{"compound": "YSb on an AlGaN₂(0001̄) substrate", "method": "r2SCAN", "interface energy [J/m²]": 0.94}
{"compound": "Ti₃Pt on a Ge(111) substrate", "method": "r2SCAN", "interface energy [J/m²]": 0.29}
{"compound": "Cd on a CdTe(110) substrate", "method": "r2SCAN", "interface energy [J/m²]": 0.54}
{"compound": "TiB₂ on an In₂AsP(001) substrate", "method": "r2SCAN", "interface energy [J/m²]": 1.74}
{"compound": "VIr₃ on a GaAs(001) substrate", "method": "r2SCAN", "interface energy [J/m²]": 1.13}
{"compound": "TiSi₂ on a Si(111) substrate, with segregated Y", "method": "r2SCAN", "interface energy [J/m²]": 0.96}
{"compound": "OsB₂ on an InGaAs₂(110) substrate", "method": "r2SCAN", "interface energy [J/m²]": 1.54}
{"compound": "TiP on a SiGe(110) substrate", "method": "r2SCAN", "interface energy [J/m²]": 1.32}
{"compound": "PdBi₂ on an AlP(001) substrate", "method": "r2SCAN", "interface energy [J/m²]": 0.89}
{"compound": "CuAl on an InP(110) substrate", "method": "r2SCAN", "interface energy [J/m²]": 0.99}
{"compound": "PdCoO₂ on a 4H-SiC(0001) substrate", "method": "r2SCAN", "interface energy [J/m²]": -2.87}
{"compound": "Cu on a CdSe(101̄0) substrate", "method": "r2SCAN", "interface energy [J/m²]": 1.00}